First-principles data

| Crystal | Space group | System | Functional | Remark | Fermi contact term for ⁶⁹Ga [MHz] | b(⁶⁹Ga) (axial hf term, A∥ = a + 2b) [MHz] |
|---|---|---|---|---|---|---|
| IGZO | P2/m, No. 10 | vanadium at the gallium position, Ga and Zn ordered in rows, charge +1, spin 1/2, about Cs symmetry, nucleus: Ga with 4 O at 1.85 to 1.87 Å, 3.23 Å from the atom with the most spin | HSE06 | the isotropic part lacks core polarization | 1.78 | 0.48 |
| gallium nitride | - | gallium vacancy paired with fluorine at the nitrogen position (V_Ga–F_N), charge +2, spin 3/2, about Cs symmetry, nucleus: Ga with 4 N at 1.93 to 1.94 Å, 1.93 Å from the atom with the most spin | r2SCAN on HSE06 geometries | a state with opposed spins is lower; the ground state is unsure; the isotropic part lacks core polarization; in a test radical the isotropic part was over 25% off the all-electron value | -37.0 | -0.24 |
| monoclinic gallium oxide | - | oxygen interstitial (Oᵢ), charge -1, spin 1/2, about Ci symmetry, nucleus: Ga with 6 O at 1.87 to 2.11 Å, 3.43 Å from the atom with the most spin, mean of 2 alike | r2SCAN on HSE06 geometries | this charge is never the stable one; the isotropic part lacks core polarization; in a test radical the isotropic part was over 25% off the all-electron value | -21.7 | 0.93 |
| gallium arsenide | - | arsenic-on-gallium antisite (As_Ga), charge +1, spin 1/2, about Td symmetry, nucleus: Ga with 4 As at 2.44 to 2.47 Å, 2.47 Å from the atom with the most spin, mean of 12 alike | HSE06 | the isotropic part lacks core polarization | -12.4 | 0.66 |
| β-Si3N4 | P63/m | Ga on Si's site, charge 0, spin 1/2, about Cs symmetry, nucleus: Ga with 4 N at 1.85 to 1.95 Å, part of the defect, 1.95 Å from the atom with the most spin | PBEsol on HSE06 geometries | the isotropic part lacks core polarization | -41.5 | -1.43 |
| gallium phosphide | - | gallium vacancy (V_Ga), charge 0, spin 3/2, about Td symmetry, nucleus: Ga with 4 P at 2.36 to 2.38 Å, 2.36 Å from the atom with the most spin, mean of 12 alike | DD-PBE0 on HSE06 geometries | the isotropic part lacks core polarization | -8.38 | 1.67 |